compound & symmetry & case & theory & remark & result \\
\hline
amorphous 1:3:6 indium-gallium-zinc oxide & - & Zn atom (neighbours O at 1.95, 2.00, 2.02 and 2.10 Å; nearest metal Ga at 2.61 Å; 1.98 Å from the defect) at an O vacancy (charge +1; the missing O was bonded to 1 Ga and 3 Zn; nearest metals Ga at 1.6 Å, Zn at 2.0 Å, Zn at 2.0 Å, Zn at 2.6 Å and Zn at 3.5 Å) & HSE06 on r2SCAN geometries & a learned potential made the glass; this form is never the stable one in HSE06 & l = 0 component of the spin population in the atom's PAW augmentation sphere -0.002 electrons; spin-up minus spin-down p occupancy of the atom's PAW sphere 0.000 electrons; local d spin magnetization in the PAW sphere 0.004 electrons \\
splitting of an adsorbed O2 molecule into 2 O adatoms on O-precovered Ir(111), initial O coverage 5.8 nm⁻² & - & surface cell area 1.03 nm² & r2SCAN+rVV10//rev-vdW-DF2 & the same calculation in rev-vdW-DF2 missed its lab check on clean surfaces' barriers & activation energy from the adsorbed reactant 0.22 eV; reverse barrier referenced to the products adsorbed separately 2.29 eV; transition-state destabilization relative to the clean surface, both energies referenced to the gas (positive = less stable) 0.24 eV \\
Si0.5Ge0.5(100)-(2×1) slab with one H adsorbed on each atom of the surface dimers & - & reaction Si-H* + BCl3 → Si-Cl* + BHCl2, in-plane cell area 1.22 nm², pressure of the gas 10 Pa & transition-state theory on ωB97M-V//r2SCAN+rVV10 & r2SCAN+rVV10 missed its lab check on sticking probabilities; one random arrangement of the alloy; with estimated vibrations & log10(r_net / s⁻¹) per site at 150 °C, competing reactions neglected -4.8; log10(r_net / s⁻¹) per site at 250 °C, competing reactions neglected -3.8; log10(r_net / s⁻¹) per site at 350 °C, competing reactions neglected -3.1; log10(r_net / s⁻¹) per site at 450 °C, competing reactions neglected -2.6 \\
BH3* + F* → BH2* + HF* step on the (321) surface of Mo & - & - & r2SCAN+rVV10//rev-vdW-DF2 & the same calculation in rev-vdW-DF2 missed its lab check & E_act vs. separately adsorbed reactants 1.90 eV \\
WO3 & P21/c, monoclinic & carbon-on-oxygen substitution (CO), 4e site, 2-fold W coordination, ⟨d⟩ = 1.97 Å & DD-RSH-CAM & this charge state isn't settled & nearest-neighbour distance dNN of C (neighbour: O), charge +6 1.26 Å; off-center distance of the C dopant, charge state +6 2.40 Å; nearest-neighbour distance dNN of C (neighbour: O), charge +5 1.26 Å; off-center distance of the C dopant, charge state +5 2.39 Å \\
gaseous NiO(OH) & - & name: hydroxooxonickel & binary-encounter-Bethe (BEB) theory on Hartree-Fock orbitals with an ωB97M-V threshold & not checked against measurements; its ionization threshold is unsure; Hartree-Fock's electronic state may differ from DFT's & total electron-impact ionization cross section at 12 eV 0.0880 Å²; total electron-impact ionization cross section at 15 eV 0.482 Å²; total electron-impact ionization cross section at 20 eV 1.49 Å²; total electron-impact ionization cross section at 30 eV 3.18 Å²; total electron-impact ionization cross section at 50 eV 4.94 Å²; total electron-impact ionization cross section at 70 eV 5.63 Å² \\
HfO2/Si(001) stack & - & O atom (bonded to 3 Hf at 1.99 to 2.32 Å; 3.3 Å from the defect's centre; 3.0 Å into the amorphous HfO2 from the interface) at an O vacancy (charge +2; 4.2 Å into the amorphous HfO2 from the interface) in a stack & DFT-HSE06 & one small model of the interface; includes a wider rearrangement of the stack; atoms move off their sites; the defect has rebonded away from its first site; not converged with the cell's size & ground-state intrinsic atomic orbital (IAO) charge on the oxygen atom -0.78 e \\
amorphous 4:1:1 indium-gallium-zinc oxide & - & O atom (bonded to 4 In; 2.89 Å from the defect) at an O vacancy holding two H (charge 0; as two H on metals; the missing O was bonded to 3 In and 1 Zn; nearest metals In at 2.1 Å, In at 2.1 Å, In at 2.1 Å, In at 3.3 Å and In at 3.8 Å) & HSE06 on r2SCAN geometries & such values missed their lab check; a learned potential made the glass; includes a lasting rearrangement of the glass & ¹⁷O C_Q 1.86 MHz \\
4H-SiC & - & barium-on-carbon substitution (BaC), 2b site, CN = 4 (Si), d_avg = 1.88 Å & DD-RSH-CAM & - & trap level Et − Ev (2+/3+) 1.19 eV; trap depth Ec − Et (2+/3+) 2.15 eV; trap level Et − Ev (−/0) 2.48 eV; trap depth Ec − Et (−/0) 0.86 eV; trap level Et − Ev (2−/−) 2.75 eV; trap depth Ec − Et (2−/−) 0.59 eV \\
amorphous phase of InGaZnO4 (270 K/ps quench) & - & Zn atom (with a share of the trapped electrons; neighbours O at 1.92, 2.10 and 2.19 Å; nearest metal In at 2.68 Å; 1.73 Å from the defect) at an O vacancy (charge 0; the missing O was bonded to 1 In and 3 Zn; nearest metals In at 1.4 Å, Zn at 1.7 Å, Zn at 2.1 Å, Zn at 2.4 Å and Ga at 3.7 Å) & DFT-r2SCAN & such values missed their lab check; a learned potential made the glass & ⁶⁷Zn quadrupolar coupling constant C_Q -27.8 MHz; quadrupolar asymmetry parameter ηQ 0.60 \\
Si & Fd-3m & B on Si's site at the 30° Shockley partial, Burgers vector 1/6⟨112⟩, line along ⟨110⟩, glide plane (111), core structure: glide set, with its core atoms paired along the line, one defect per 15.4 Å of line & DFT-r2SCAN & this method missed its lab check & binding energy to the dislocation in charge state -1 (positive = attractive) 0.25 eV \\
breakup of the free diatomic anion PI⁻ into P⁻ and a neutral iodine atom & - & - & ωB97M-V//ωB97X-D3(BJ) & not checked against measurements & fragmentation energy at 0 K 2.83 eV \\
isolated neutral K–Y atom pair & - & pair energy minus the sum of the isolated-atom energies, lowest state found & scalar-relativistic ωB97M-V & not checked against measurements & interatomic potential energy U(r) at r = 2 Å 4.594 eV; interatomic potential energy U(r) at r = 2.2 Å 2.448 eV; interatomic potential energy U(r) at r = 2.4 Å 1.359 eV; interatomic potential energy U(r) at r = 2.6 Å 0.770 eV; interatomic potential energy U(r) at r = 2.8 Å 0.432 eV; interatomic potential energy U(r) at r = 3 Å 0.245 eV \\
MoOClI⁺ formation from gas-phase MoO2ClI (e⁻ + MoO2ClI → MoOClI⁺ + O + 2e⁻) & - & - & r2SCAN-D4//ωB97X-D3(BJ) & not checked against measurements & thermodynamic threshold energy at 0 K 15.01 eV \\
a-GaZnO (Ga:Zn = 2:1) & - & Ga atom (bonded to 5 O; 2.75 Å from the defect) at interstitial H (charge +1; as a hydroxyl; nearest metals Ga at 2.4 Å, Zn at 2.5 Å, Zn at 2.5 Å, Ga at 2.7 Å and Ga at 2.8 Å) & DFT-r2SCAN & not checked against measurements; a learned potential made the glass; without the cell's charged background, about 0.2 eV higher per unit of positive charge; with the core hole its sign may differ & Ga 1s XPS binding energy shift (initial-state approximation) referenced to the mean of all Ga sites in the defect-free film 0.07 eV; change in the atom's initial-state Ga 1s binding energy on introducing the defect 0.12 eV \\
anatase TiO2 supercell of 12 formula units with 2 Ti replaced by In and 1 O vacancy & - & minimum-energy configuration among those examined, no residual stress, sp. gr. P1, anatase parent-cell axes (a ≤ b), monodomain at constant strain and 0 K & DFT (LDA) & the same calculation in r2SCAN+rVV10 missed its lab check & large-signal permittivity along a over ±1 MV/cm 35.5; change in a-axis polarization from 0 to 1 MV/cm for the field polarity with the smaller response 3.02 μC/cm2; energy stored per unit volume at 1 MV/cm along a, in the less easily polarised sense 1.50 J/cm³; induced polarization along the a axis at 1 MV/cm for the softer field polarity 3.09 μC/cm2; energy storage density at 1 MV/cm along the a axis, in the softer sense 1.55 J/cm³ \\
corundum (Al2O3) & - & indium-on-aluminum substitution (InAl), charge -1, spin 1/2, about C3 symmetry, nucleus: Al with 6 O at 1.85 to 1.99 Å, 4.84 Å from the atom with the most spin, mean of 3 alike & DFT-HSE06 & this charge is never the stable one; the isotropic part lacks core polarization & isotropic ²⁷Al HFCC 11.6 MHz; ²⁷Al dipolar hyperfine coupling b (A∥ = a_iso + 2b) 0.34 MHz \\
CH3CO* on Ni/Si-terminated NiSi(111) & - & - & rev-vdW-DF2 & - & net charge of the adsorbed species by Bader analysis -1.86 e; work function change upon adsorption at one adsorbate per 1.16 nm² -0.12 eV; maximum harmonic vibrational wavenumber of the adsorbate 3010 cm^-1 \\
gas-phase ligand exchange Ru(EtCp)2 + AlH3 → RuH(EtCp) + AlH2(EtCp) & - & - & PBE0-D3(BJ)//ωB97X-D3(BJ) & not checked against measurements & molar reaction enthalpy ΔrH at T = 298 K 271.4 kJ mol⁻¹ \\
isolated neutral Ge–In atom pair & - & lowest-energy electronic solution found, interaction potential in units of the bare nucleus–nucleus Coulomb energy & scalar-relativistic r2SCAN & not checked against measurements & ratio of the interatomic potential to the unscreened nuclear Coulomb repulsion at 0.3 Å 0.127; ratio of the interatomic potential to the unscreened nuclear Coulomb repulsion at 0.35 Å 0.0997; ratio of the interatomic potential to the unscreened nuclear Coulomb repulsion at 0.4 Å 0.0803; ratio of the interatomic potential to the unscreened nuclear Coulomb repulsion at 0.5 Å 0.0508; ratio of the interatomic potential to the unscreened nuclear Coulomb repulsion at 0.6 Å 0.0333; ratio of the interatomic potential to the unscreened nuclear Coulomb repulsion at 0.7 Å 0.0230 \\
gaseous IrO(OH) & - & name: hydroxooxoiridium & ωB97M-V//ωB97X-D3(BJ) & - & Ir 5d component of the MO hosting the attached electron after geometry relaxation of the anion 60 %; O 2p component of the MO hosting the attached electron after geometry relaxation of the anion 32 %; Ir 6s component of the MO hosting the attached electron after geometry relaxation of the anion 4 %; RMS radius of the excess-electron orbital in the relaxed anion 1.4 Å \\
the reaction Al(N(CH3)2)I* → AlI* + N(CH3)2* on Al-terminated θ-CuAl2(001) & - & - & rev-vdW-DF2 & this method missed its lab check & activation energy from the adsorbed reactant 0.97 eV \\
NH3-induced splitting of the Si–N bond in a water-solvated silicon nitride cluster (Si(NHSiH3)2F-NHSiH3) & - & 3 extra explicit H2O, [etchant] = 1 M, associative alternative to the lowest pathway found & PBE0-D3(BJ)/SMD//B3LYP-D4 & this method missed its lab check; ωB97M-V's Si-N barriers are far below those from measured etch rates & effective activation Gibbs energy at 25 °C (maximum rise above the lowest preceding minimum, reactants included) 87.3 kJ mol⁻¹ \\
Ti-substituted wurtzite Al0.67Sc0.33N (cation-site fraction 12.5%) with compensating cation vacancies (cation-site fraction 4.17%) & - & fully relaxed, single Al24Sc16Ti6N48 SQS & r2SCAN+rVV10 & - & κ⊥ (static, perpendicular to c, fixed strain) 10.70; κ33 (static, fixed strain) 20.15 \\
Al_Hf–V_O pair at the 180° domain wall lying in the (010) plane of the polar o-phase (Pca2₁) of Hf0.5Zr0.5O2 & - & cation layers stacked alternately along c, same tetragonal pattern and aligned polar layers across the wall, defect (q = +1) on nonpolar parent sites (0, 0, 0) and (-0.25, -0.25, -0.25), O site of coordination number 3, one defect for every 53 Å² of wall & r2SCAN+rVV10 & - & shortest bond length of Al at its most favorable position at the domain wall 1.82 Å; Bader charge of Al at its most stable site at the domain wall 2.58 e; shortest aluminum bond in the energetically preferred domain 1.82 Å; Bader atomic charge of Al in the domain where it is most stable 2.59 e \\
gaseous La(OMe) & - & name: methoxolanthanum & r2SCAN-D4//ωB97X-D3(BJ) & not checked against measurements & adiabatic ionisation energy 5.24 eV; EA (vertical) 0.47 eV; electron affinity (adiabatic) 0.51 eV; vertical detachment energy (VDE) of the anion 0.58 eV \\
isolated neutral Cu–As atom pair & - & lowest-energy electronic solution found, interaction potential in units of the bare nucleus–nucleus Coulomb energy & scalar-relativistic r2SCAN & not checked against measurements & ratio of the interatomic potential to the unscreened nuclear Coulomb repulsion at 2 Å -0.000310 \\
Al3Sc(111) slab with one Zr atom substituted at the Sc site 2.6 Å below its Al/Sc-terminated surface & - & - & RPBE on rescaled rev-vdW-DF2 geometries & the same calculation in rev-vdW-DF2 missed its lab check on pure metals & E_sub (Zr replacing Sc, solid Zr and Sc as references) -0.25 eV; E_seg (vs. equivalent site 4.9 Å deep, negative when this site is preferred) -0.01 eV \\
aqueous cleavage of the Ge-Ge bond of Ge(GeH3)(OH)2-GeH3 (a cluster model of germanium) by F⁻ with NH4⁺ & - & associative route in 1 M pre-associated etchant with 3 extra explicit solvent waters & B3LYP-D4/C-PCM & this method missed its lab check; ωB97M-V's barriers for Ge and SiGe are far above those from measured etch rates & ΔG(lower → upper point) at T = 25 °C using the barrier-determining pair from ωB97M-V 121.6 kJ mol⁻¹ \\
gas-phase electron-impact dissociative ionization GeS + e⁻ → S⁺ + Ge + 2e⁻ & - & - & ωB97M-V//ωB97X-D3(BJ) & not checked against measurements; an atom's spin-orbit lowering may be too small & thermodynamic threshold energy at 0 K 15.95 eV \\
added Ag atom in a-SiO2 & - & in the 0 charge state, mean over the most stable site of each cell & PBEsol on r2SCAN geometries & not checked against measurements; a learned potential made the glass & solution energy relative to bulk Ag 2.96 eV; E_sol (ref. free Ag atom) -0.13 eV \\
bare Ru(0001) surface & - & tetrakis(dimethylamido)hafnium adsorbed on a full inhibitor layer of methanethiol (bound by MeSH → CH3S* + ½ H2; 6.3 per nm²), 1.57 nm² supercell & optB88-vdW//r2SCAN+rVV10 & not checked against measurements & energy change on adsorption of the intact molecule (negative if bound) -0.86 eV \\